DFT results

Calculations on the reaction Sn* + 4 Htfac(g) → Sn vacancy holding 4 H + Sn(tfac)4(g) (tfac = trifluoroacetylacetonate) at a top Sn atom (originally bonded to 5 O) on clean rutile SnO2(110) surface (1.29 nm² surface cell) with rev-vdW-DF2//r²SCAN+rVV10 (remark: r2SCAN+rVV10 missed its lab check on which materials etch; sensitive to the slab's thickness) yield an overall reaction energy per atom removed of -1.19 eV.
Calculations on the band of the Si-O stretch of OH bonded to Si (mixed with the bend of OH bonded to Si; motion of the slab's own bonds; the lower in wavenumber of 2 such; one mode per cell) at the reacting site after the step Zr-O-H* + HfCl4 → Zr-O-HfCl3* + HCl (earlier: ZrCl4 binds at O-H and loses Cl as HCl, then H2O replaces the grafted group's Cl with OH, releasing HCl (three times)) on α-cristobalite SiO2(101) with 4.9 single silanols per nm² (1.6 nm² cell) with DFT (PBEsol) (remark: not checked against measurements; the product may have lower forms; rough, from few k-points) yield an integrated IR absorption intensity per cell, summed over both in-plane polarisations of 39 km/mol.
Calculations on Cl on O's site next to Cl on O's site in alpha-Al2O3 in R-3c (charge +1, spin 1/2, about C1 symmetry) with PBEsol on HSE06 geometries (remark: this charge is never the stable one) yield a spin population summed over all Al atoms of 0.53 electrons, a spin population summed over all Cl atoms of 0.00 electrons and a spin population summed over all O atoms of 0.46 electrons.
Calculations on arsenic-doped Si3Ge (P-4m2) containing 3.8×10²⁰ cm⁻³ of substitutional As_Si (1.04% of that sublattice) (long-range-ordered alloy, q = 0 dopant with periodic images, nearest neighbors 2 Si and 2 Ge, r2SCAN lattice of the undoped host, site point group mm2, no SOC) with r2SCAN meta-GGA (remark: the same calculation in HSE06 missed its lab check; another form is close in energy, and other methods may prefer it) yield a theoretical bandgap shift upon doping, measured between the host-like band edges of -0.004 eV.
Calculations on an O atom (bonded to 3 Ga; 3.87 Å from the defect) at interstitial H (charge +1; as a hydroxyl; nearest metals Ga at 2.4 Å, Ga at 2.5 Å, In at 2.5 Å, Ga at 2.6 Å and In at 2.8 Å) in amorphous InGaO_x (In/Ga = 1/2) with r2SCAN meta-GGA (remark: such values missed their lab check; a learned potential made the glass; the sign means little, as η is near 1) yield a C_Q (e²qQ/h) of ¹⁷O of -4.02 MHz and an electric field gradient asymmetry parameter of 0.95.
Calculations on an O vacancy near the a-Al2O3/monolayer-WSe2 interface (1.7 Å into the amorphous Al2O3 from interface 1, total charge 0, reaction: the O vacancy + H2 → 2 H on its cations) with HSE06+D3(BJ) (remark: one path at one site in one model; an end point may not be fully relaxed; may include a change elsewhere in the stack; not checked against measurements) yield an energy barrier from the initial state to the transition state of 1.05 eV, a reverse activation energy of 1.77 eV and a ΔE = E_final − E_initial of -0.72 eV.
With r²SCAN+rVV10, we obtain for monoclinic (P21/c) Hf0.5Zr0.5O2 with Si on 6.25% of the cation sites and Ce on 6.25% of the cation sites (stress-free, one quasi-random Hf14Zr14Si2Ce2O64 cell) (remark: the monoclinic phase is strongly distorted) an effective coordination number around Ce of 6.4, an average bond distance of Ce to its bonded neighbors of 2.249 angstrom, an effective coordination number around O of 3.0 and an average bond distance of O to its bonded neighbors of 2.080 angstrom.
With DFT (PBEsol), we obtain for the ledge along [011] on the (100)-oriented surface of cubic Ni in Fm-3m (obtained from the unreconstructed stepped (11 -1 1) surface with single-layer steps and 13.5 Å terraces) (remark: the same calculation in r2SCAN+rVV10 missed its lab check) an E_step per period along the step of 210 meV and a step line energy of 85.7 meV/Å.
With PBEsol ΔSCF on r²SCAN+rVV10 geometries, we obtain for a Si atom (in H2ISi; bonded to 2 H and I, and to O of the surface) of reacted SiH2I2 (split into H2ISi (on O) and I (on In)) on pristine bixbyite-type In2O3(111) (adsorption density 0.56 nm⁻²) (remark: not checked against measurements; other products may be lower) a Si 2p3/2 binding energy shift with respect to Si bound to 2 H and 2 I atoms in gaseous SiH2I2 of -0.67 eV.
With r²SCAN+rVV10, we obtain for a Cl atom (bonded to Ge, and to Hf of the surface) of intact adsorbed GeCl4 on HfO2 (amorphous, 6.7 surface OH per nm²) (adsorption density 0.84 nm⁻²) (remark: one small patch, and a learned potential made the glass; at best metastable, as a reacted form is lower) a d_Cl-Ge of 2.38 angstrom, an adsorbate–substrate bond distance d(Cl–Hf) of 2.71 angstrom and a height above the topmost non-hydrogen atom of the adsorbate-free surface of -0.5 angstrom.
With r2SCAN meta-GGA, we obtain for B on Si's site next to C on Si's site in β-Si3N4 in P63/m (net spin 0 μB at charge -1 and 1 μB at charge -2) (remark: the pair isn't bound at some charges; such values missed their lab check) a reorganization energy in charge state -1, from the optimized geometry of charge state -2 of 1.08 eV, a Huang–Rhys factor in charge state -1, starting from the geometry of charge state -2 of 17, an effective phonon energy ħΩ in charge state -1, along the -1/-2 configuration coordinate of 58 meV, an effective phonon energy ħΩ in charge state -2, along the -1/-2 configuration coordinate of 43 meV and an emission FWHM at 0 K for hole capture in charge state -2 of 0.45 eV.
With HSE06+D3(BJ)//r²SCAN+rVV10, we obtain for a single Ti adatom on bare GaAs(110) (remark: the same calculation in r2SCAN+rVV10 missed its lab check on metal adatoms; the adatom is metastable, as it's lower once it enters or rearranges the surface; it lies within the top layers, so is no ordinary adatom; functionals disagree on its spin) an energy of adsorption from the free atom (negative for stable adsorption) of -3.627 eV.
With r2SCAN meta-GGA, we obtain for an H atom (neighbours In at 1.82 Å (which has 4 O), In at 1.89 Å (3 O); nearest O at 2.65 and 2.82 Å) at an O vacancy holding two H (charge 0; as two H on metals; the missing O was bonded to 4 In; nearest metals In at 1.7 Å, In at 2.4 Å, In at 2.4 Å, In at 2.8 Å and Zn at 3.7 Å) in amorphous InZnO_x (In/Zn = 2/1) (remark: such values missed their lab check, which had only other elements; a learned potential made the glass; includes a lasting rearrangement of the glass) a quadrupolar coupling C_Q(²H) of 0.060 MHz and an electric field gradient asymmetry parameter of 0.29.
With r²SCAN-D4/SMD//B3LYP-D4, we obtain for the reaction Si(OH)3-OGa(OH)2(H2O) + HF2⁻ (aqueous Si–O cleavage, Ga silicate cluster model) (3 added explicit waters, c(etchant) = 1 mol/L, along the associative path) (remark: this method missed its lab check; includes the metal's uptake of water; the metal may hold too few waters; forms with a further bridge, which can be much lower, were left out) a ΔG of the reactant complex vs. separated reactants (25 °C) of -32.5 kJ mol⁻¹.
With r²SCAN+rVV10//rev-vdW-DF2, we obtain for the reaction Pt(acac)2(g) + 6 H2O(g) → Pt(s) + 10 CO(g) + 13 H2(g) (acac: acetylacetonate) (remark: this method missed its lab check, putting depositions too far uphill) a ΔEel for the reaction of 16.96 eV, a free energy of reaction, ΔGr, at 200 °C and a partial pressure of 1 bar for each gas of 3.50 eV, a free energy of reaction, ΔGr, at 300 °C and a partial pressure of 1 bar for each gas of 1.33 eV and a free energy of reaction, ΔGr, at 400 °C and a partial pressure of 1 bar for each gas of -0.85 eV.
Calculations on an O atom (neighbours Ga at 1.85 Å (which has 4 O), In at 2.11 Å (5 O), In at 2.13 Å (5 O); 2.42 Å from the defect) at an O vacancy (charge +2; the missing O was bonded to 1 In, 1 Ga and 2 Zn; nearest metals Ga at 2.2 Å, In at 2.4 Å, Zn at 2.7 Å, Zn at 2.9 Å and Ga at 3.3 Å) in melt-quenched amorphous InGaZnO4 (quench rate 270 K/ps) with r²SCAN with a full core hole (remark: such values missed their lab check; a learned potential made the glass) yield an E_onset(with defect) − E_onset(without defect) for the same atom's O K-edge absorption of 0.35 eV and an O K-edge XAS centroid shift vs. the same atom in the defect-free structure of -0.58 eV.